Simulation summary

At the r²SCAN+rVV10 level, the Cs2RbAsTe3 (111) surface [C2/c] shows a surface energy of 0.2 J/m^2.
According to DFT (r2SCAN), the Ra2GeO4 (101) surface [Pnma] has a surface energy of 0.7 J/m^2.
According to r²SCAN+rVV10, the LiIrSe2 (0001) surface [P-3m1] (remark: may be polar) has a surface energy of 1.1 J/m^2.
According to DFT (r2SCAN), the RhBO3 (12-30) surface [P63/m] has a surface energy of 1.3 J/m^2.
At the DFT (r2SCAN) level, the Pd2CuSn (111) surface [P4/mmm] shows a surface energy of 1.0 J/m^2.
According to DFT (r2SCAN), the Al4Si3O12 (001) surface [Pnma] (remark: may be polar) has a surface energy of 1.6 J/m^2.
At the r²SCAN+rVV10 level, the chalcopyrite LiAlTe2 (211) surface shows a surface energy of 0.6 J/m^2.
According to DFT (r2SCAN), the (010) surface of Ac2Sb3S2 [Cmcm] has a surface energy of 0.1 J/m^2.
According to DFT (r2SCAN), the Cs2SnBr2F2 (201) surface [Pnma] has a surface energy of 0.1 J/m^2.
At the DFT (r2SCAN) level, the ordered In0.5Al1.5O3 (010) surface [Pna21] shows a surface energy of 1.6 J/m^2.
According to r²SCAN+rVV10, the (010) surface of BaAg2Te2 [Pnma] has a surface energy of 0.6 J/m^2.
At the DFT (r2SCAN) level, the Sc5TiB8O2 (102) surface [P2/m] shows a surface energy of 2.3 J/m^2.
At the DFT (r2SCAN) level, the (103) surface of TaW2GeSi5 [I4mm] shows a surface energy of 2.1 J/m^2.
At the DFT (r2SCAN) level, the Li5Cd4SnSb3 (201) surface [P-42m] (remark: perhaps lowered by a distortion) shows a surface energy of 0.6 J/m^2.
According to r²SCAN+D4, the GeBr2 (10-17) surface [R-3m] (remark: perhaps lowered by a distortion) has a surface energy of 0.1 J/m^2.
According to r²SCAN+rVV10, the ordered InAs0.25P0.75 (100) surface [P-43m] has a surface energy of 1.0 J/m^2.
At the DFT (r2SCAN) level, the ErGa3 (221) surface [Pm-3m] shows a surface energy of 1.0 J/m^2.
According to r²SCAN+rVV10, the ordered CdTe0.75Se0.25 (100) surface [Pmm2] has a surface energy of 0.4 J/m^2.
According to DFT (r2SCAN), the (10-11) surface of AlSnAsO6 [P312] (remark: may be polar) has a surface energy of 1.5 J/m^2.
According to DFT (r2SCAN), the melilite-type Na2LiBe2F7 (111) surface has a surface energy of 0.5 J/m^2.
At the DFT (r2SCAN) level, the Zr5Mo (011) surface [C2/m] shows a surface energy of 1.8 J/m^2.
At the DFT (r2SCAN) level, the Pd3Si2 (101) surface [P21/m] shows a surface energy of 1.2 J/m^2.
According to DFT (r2SCAN), the LuMn3B2 (11-20) surface [P6/mmm] has a surface energy of 2.3 J/m^2.
At the DFT (r2SCAN) level, the (021) surface of LaSnBi [Cmcm] shows a surface energy of 0.7 J/m^2.
According to DFT (r2SCAN), the CaRe2O8 (110) surface [P213] (remark: perhaps lowered by a distortion) has a surface energy of 0.3 J/m^2.
According to DFT (r2SCAN), the LuCuZnAs2 (201) surface [P2/m] has a surface energy of 0.5 J/m^2.
At the r²SCAN+rVV10 level, the NbNOF6 (110) surface [P42cm] shows a surface energy of 0.2 J/m^2.
According to DFT (r2SCAN), the (01-11) surface of Cs2HfF6 [P-3m1] has a surface energy of 0.2 J/m^2.
According to r²SCAN+U, the (140) surface of MnTiO3 [Pnma] has a surface energy of 1.2 J/m^2.
At the DFT (r2SCAN) level, the (010) surface of LaSiAsPH [Pca21] shows a surface energy of 0.9 J/m^2.
According to r²SCAN+rVV10, the BeGeN2 (001) surface [P-4m2] has a surface energy of 2.8 J/m^2.
At the DFT (r2SCAN) level, the Li8Sb (0001) surface [P-3m1] shows a surface energy of 0.5 J/m^2.